First-principles data

Within OFR2, orthorhombic Ca4ZnCu5Al2 (space group Amm2) (remark: doubtful: it includes the strain energy of another functional's geometry) is found to have an E_f of -0.20 eV atom⁻¹.

Within PBEsol+D3, the (11-20) surface of rhombohedral Sr2AsI (space group R-3m) (4.6 Å film) (remark: doubtful: it includes the strain energy of another functional's geometry) is found to have a surface energy of 0.70 J/m^2.

A thin film exposing the (001) face of Co3PtNi2 (about 10 Å thick, with Ru for the outermost Co) was studied in HISS (remark: doubtful: the run may have ended in a false, metastable or unconverged electronic or spin state), where its total magnetic moment per atom equals 1.44 μB per atom.

The (1 0 1) surface of tetragonal Sc3Ir2Zn (space group P4/mmm) (9.1 Å film) was studied in DFT (r2SCAN), where its work function φ equals 3.60 eV.

Within hybrid DFT (HSE06), a neutral calcium vacancy defect (Vac_Ca) (next to 9 Ca and 3 Mg) in hexagonal Ca5Mg (space group P-62m) (36-atom cell, Mg-rich) (remark: doubtful: it includes the strain energy of another functional's geometry) is found to have a formation enthalpy of 0.87 eV.

Within DFT (r2SCAN), a neutral palladium-on-aluminum antisite defect (Pd_Al) in tetragonal FePd6Al (space group P4/mmm) (32-atom cell) is found to have a DOS near EF (about ±0.4 eV) of 0.755 states/eV per atom, a DOS spin polarization near EF of -22.75 %, a M_tot per cell of 18.27 μB and a maximum local spin moment of 3.566 μB.

Within DFT (r2SCAN), a neutral zinc vacancy defect (Vac_Zn) (site 2 of 2) in trigonal MgCdZn4O6 (space group P3) (36-atom cell) is found to have an average outward movement of the atoms coordinating the defect site of 0.152 angstrom and a largest displacement of a host atom of 0.205 angstrom.

The (0 1 0) surface of monoclinic CaLa2ZrO6 (space group P2_1/c) (12.0 Å film) was studied in DFT (r2SCAN), where its E_vac − E_CBM equals 1.73 eV.

Within HLE17, a two-dimensional structure of monoclinic HfSn2S2Se4 (space group C2/m) (1 layer) is found to have an IP of 7.46 eV.

Re substituting for Si in HfSiO4 (space group I41/amd) (25% Re) was studied in r2SCANh (remark: doubtful), where its calculated maximum gap around the Fermi energy equals 2.048 eV. Experiment gives undoped HfSiO4 (amorphous) a band gap of 6.0 eV.

A bromine-for-oxygen substitution (Br_O) (next to 1 Te) in γ-TeO2 (1 in 16) was studied in PBEsol+SOC, where its M_tot per cell equals 0.989 μB, its maximum local spin moment equals 0.344 μB and its maximum on-site orbital magnetic moment (absolute value) equals 0.011 μB.

The (001) surface of Ni5GeAs2 (space group Immm) (16.8 Å film) was studied in hybrid DFT (HSE06), where its calculated bandgap energy equals 0.00 eV.